Simulation summary

Calculations on Co(CO)3(NO) adsorbed on Ru(0001), with a quarter layer of O in hcp hollows (2×2) (coverage 0.99 per nm², intact) with r2SCAN+rVV10 (remark: not checked against measurements) yield an electronic adsorption energy ΔE_ads, exothermic negative of -3.55 eV.
With HISS, we obtain for a near-interface N dangling bond with three Ga back bonds for SiO₂ on polar-oriented GaN (0.8 Å into the GaN from interface 2, the N face, (000-1), of GaN against SiO2, total charge 0, reaction: N• + H2 → N-H + H) (remark: one path at one site in one model; a higher saddle may be missing; not checked against measurements) an energy of the transition state with respect to the neutral dangling bond plus free H₂ of 0.61 eV.
With LAK on r2SCAN geometries, we obtain for a Zn atom (bonded to 5 O; 3.17 Å from the defect) at interstitial H (charge +1; as a hydroxyl; nearest metals Ga at 2.3 Å, Ga at 2.4 Å, In at 2.6 Å, Ga at 3.0 Å and Ga at 3.0 Å) in a-InGaZnO₄ (cooling rate 3 K/ps) (remark: such values missed their lab check; a learned potential made the glass) a C_Q (e²qQ/h) of ⁶⁷Zn of -21.4 MHz.
With r2SCAN+rVV10, we obtain for the reaction H* + H* → H2(g) (recombinative desorption) at neighbouring atoms of two dimers in one row (Ge-H and Ge-H) on H-passivated Ge(001) (2×1) in which the first atom's dimer partner is one Ga atom (no H on Ga, 2.56 nm² surface cell) (remark: this method missed its lab check on barriers) an E_a of 1.63 eV and a reverse barrier from the adsorbed products of 0.18 eV.
Calculations on a vacancy on the Ta sublattice (VTa) in ditantalum silicide (I4/mcm, No. 140) with r2SCAN + dilute-defect thermodynamics (remark: not checked against measurements) yield a low-temperature effective formation energy at exact stoichiometry of 2.71 eV.
With HSE06 hybrid DFT, we obtain for B on Si's site next to interstitial Mn in diamond cubic Si (Fd-3m) (charge 0, spin 2, about Cs symmetry, nucleus: Mn with 1 B at 2.25 Å and 9 Si at 2.41 to 2.81 Å, part of the defect and with the most spin) (remark: transition-metal guests' couplings missed their lab check; the orbital term is left out, and may be large) a ⁵⁵Mn principal hyperfine coupling constant of smallest magnitude of -87.0 MHz, an intermediate-magnitude principal value of the ⁵⁵Mn hyperfine tensor of -106 MHz, a ⁵⁵Mn principal hyperfine coupling constant (largest in magnitude) of -130 MHz and a core-polarization (CP) term of the ⁵⁵Mn isotropic HFCC of -228 MHz.
With transition-state theory on r2SCAN+rVV10, we obtain for the reaction Si-N + HF → Si-F + H-N of one molecule with one Si-N bond in amorphous Si2N2O (at one 1.75 Å bond picked as typical, with the attacked Si bonded to 2 O and 2 N, and the leaving N to 3 Si at angles of 131° and 132° to the bond) (remark: not checked against measurements; a learned potential made the glass; may be several orders of magnitude too high; rough, as the saddle's unstable mode wasn't resolved; no tunnelling or back reaction) a log10(k/s⁻¹) at 25 °C, with the molecule already next to the bond of -14.7 and a log10 per-bond rate (s⁻¹, equilibrated with 1 bar of gas, 25 °C) of -15.9.
With HISS, we obtain for a Si dangling bond back-bonded to three O atoms near the SiO₂/Si(110) interface (distance from interface 2 into the amorphous SiO₂: 4.3 Å) (remark: one site in one model; shallow levels aren't counted) an equilibrium charge state at E_F = E_VBM of Si of 1 e and an equilibrium charge state at E_F = E_C in Si of 0.00 e.
With r2SCAN meta-GGA, we obtain for an unsupported Ø 0.48 nm nanowire with [110] axial orientation, made of silver (Fm3̄m, No. 225) (competing magnetic solution, moments as large as 0.03 μB adding up to 0.09 μB over the 3-atom periodic cell) (remark: not checked against measurements; another spin state competes) a Sharvin conductance per unit area for current along the wire axis at 300 K of 1.30 ×10¹⁵ S/m².
With r2SCAN+rVV10, we obtain for tetragonal (P42/nmc) ZrO2 with Ce on 6.25% of the cation sites (clamped to the polar phase's (001) plane at 0% biaxial strain, in its own lowest orientation, one quasi-random Zr30Ce2O64 cell) a mean Born effective charge on Ce atoms of 5.42 e, a mean Born effective charge on Zr atoms of 5.46 e and a mean Born effective charge on O atoms of -2.73 e.
Calculations on the gas-phase reaction Hf(CH3O)(MeCp)2(CH3) + cyclo[NHSiH2NHSiH2] → Hf(cyclo[NSiH2NHSiH2])(CH3O)(MeCp)2 + CH4 (second reactant: a molecular model of a silazane ring of two Si; surface modeled: silicon nitride) with transition-state theory with Eckart tunneling on ωB97M-V//ωB97X-D3(BJ) (remark: not checked against measurements; a structure keeps a stray imaginary mode) yield a log₁₀ of the second-order rate constant (cm³ molecule⁻¹ s⁻¹) in the infinite-pressure limit at 100 °C of -25.3, a log₁₀ of the second-order rate constant (cm³ molecule⁻¹ s⁻¹) in the infinite-pressure limit at 200 °C of -23.5, a log₁₀ of the second-order rate constant (cm³ molecule⁻¹ s⁻¹) in the infinite-pressure limit at 300 °C of -22.3 and a log₁₀ of the second-order rate constant (cm³ molecule⁻¹ s⁻¹) in the infinite-pressure limit at 400 °C of -21.4.
With non-spin-polarized r2SCAN+rVV10//rev-vdW-DF2 in VASP, we obtain for the reaction Ni(CH2CHCH2)(Cp)* → Ni(Cp)* + CH2CHCH2* on δ-Ni2Si(100) (remark: the same calculation in rev-vdW-DF2 missed its lab check; these minima needn't be the lowest) a forward activation energy from the local minimum immediately preceding the transition state of 0.215 eV and an E_a,rev from the local minimum directly following the TS of 0.538 eV.
Calculations on outward migration of hydrogen at the Mo(321) stepped surface (H_sub → H_ads between lowest-energy sites, starting depth ≤ 2.15 Å, weakest-bound of 8 adatoms per cell (14.4 nm⁻²), the rest coadsorbed) with rev-vdW-DF2 (remark: not checked against measurements) yield an overall classical barrier height (ZPE excluded) of 0.01 eV, a zero-point energy (ZPE) contribution to the activation barrier of -0.03 eV and a frequency factor at 300 °C of 1e+13 s⁻¹.
Calculations on Au at the Si position (AuSi) in beta-silicon nitride (P6₃/m, No. 176) (charge +1, spin 1, about C1 symmetry, nucleus: Si with 4 N at 1.69 to 1.77 Å, 3.3 Å from the atom with the most spin) with r2SCAN on HSE06 geometries (remark: the isotropic part lacks core polarization) yield an isotropic part of the ²⁹Si hyperfine tensor of 10.7 MHz and an anisotropic ²⁹Si hyperfine constant b (A∥ = a + 2b) of -0.70 MHz.
Calculations on an In atom (bonded to 5 O; 2.69 Å from the defect) at an O vacancy holding two H (charge 0; as two H on metals; the missing O was bonded to 3 In and 1 Ga; nearest metals Ga at 1.8 Å, In at 2.3 Å, In at 2.7 Å, In at 2.7 Å and In at 3.4 Å) in amorphous In-Ga-Zn oxide (In:Ga:Zn = 3:1:1) with r2SCAN meta-GGA (remark: such values missed their lab check, which had only other elements; a learned potential made the glass; the sign means little, as η is near 1) yield a quadrupole coupling constant C_Q of ¹¹⁵In of -374 MHz and an asymmetry parameter of the nuclear quadrupole interaction of 0.90.
With LAK on r2SCAN geometries, we obtain for an O atom (bonded to 3 Ga; 2.61 Å from the defect) at interstitial H (charge -1; as H on metal; nearest metals Ga at 1.6 Å, Ga at 1.7 Å, Ga at 2.9 Å, Ga at 3.1 Å and Ga at 3.2 Å) in amorphous In-Ga-Zn oxide (In:Ga:Zn = 1:4:1) (remark: such values missed their lab check; a learned potential made the glass; usually not the lowest form at this charge) a ¹⁷O C_Q of 4.70 MHz.